First-principles data

Calculations on YPdIn in No. 189 with r2SCAN yield a shear modulus μ of 28 GPa and an E of 76 GPa. Calculations on Sr2SnS4 in No. 40 with r²SCAN+rVV10 yield a shear modulus μ of 19 GPa and an E of 50 GPa. With r²SCAN+rVV10, we obtain for KMnO2 in No. 63 a shear modulus μ of 20 GPa and an E of 52 GPa. Calculations on EuCo2As2 in No. 139 with r2SCAN yield a shear modulus μ of 54 GPa and an E of 135 GPa. With r2SCAN, we obtain for AlBN2 in No. 33 a shear modulus μ of 192 GPa and an E of 468 GPa. With r2SCAN, we obtain for LuMo3B8 in No. 191 a shear modulus μ of 189 GPa and an E of 461 GPa. Calculations on Tb3Hf2B10 in No. 191 with PBE yield a shear modulus μ of 182.7 GPa and an E of 417 GPa. Calculations on Be3SiB2 in No. 224 (no spin) with r2SCAN yield a shear modulus μ of 189 GPa and an E of 411 GPa. With r2SCAN, we obtain for PbSnS2 in No. 26 a shear modulus μ of 17.9 GPa and an E of 45 GPa. Calculations on Tl3F7 in No. 15 with r²SCAN+rVV10 yield a shear modulus μ of 10 GPa and an E of 28 GPa. With r2SCAN, we obtain for LiCoAs in P4/nmm a shear modulus μ of 42.7 GPa and an E of 107 GPa. With PBE, we obtain for TiW2B6 in No. 194 a shear modulus μ of 182.1 GPa and an E of 454 GPa. Calculations on VMn2Sb3 in P63/mmc with r2SCAN yield a shear modulus μ of 37 GPa and an E of 95 GPa. With r2SCAN, we obtain for KCaCu2P2 in P63/mmc a shear modulus μ of 35 GPa and an E of 88 GPa. Calculations on Al2Sb4O13 in No. 12 with r2SCAN yield a shear modulus μ of 81 GPa and an E of 212 GPa. Calculations on Bi2AcO4Cl in No. 123 with r²SCAN+rVV10 yield a shear modulus μ of 29 GPa and an E of 78 GPa. Calculations on NiRhZnAl in No. 216 with r2SCAN yield a shear modulus μ of 45.6 GPa and an E of 127 GPa. With r²SCAN+rVV10, we obtain for TlAs in No. 14 a shear modulus μ of 5 GPa and an E of 14 GPa. Calculations on A15 Ti3Sb with PBE yield a shear modulus μ of 23.7 GPa and an E of 67 GPa. Calculations on MgNiSi in Ama2 (no spin) with r2SCAN yield a shear modulus μ of 77 GPa and an E of 194 GPa. With r2SCAN, we obtain for Nb3B4H4 in No. 65 (no spin) a shear modulus μ of 53 GPa and an E of 128 GPa. With r²SCAN+rVV10, we obtain for CsBiTe2 in P63/mmc a shear modulus μ of 15.5 GPa and an E of 39.3 GPa. Calculations on orthorhombic Li2NiO2 with r²SCAN+rVV10 yield a shear modulus μ of 58 GPa and an E of 149 GPa. With r²SCAN+U, we obtain for calcite-type FeBO3 a shear modulus μ of 104 GPa and an E of 264 GPa. When FeBO3 (R-3c) is measured, the shear modulus is 115.1 GPa (trigonal, 298 K, Hill average from measured single-crystal stiffnesses, Brillouin scattering).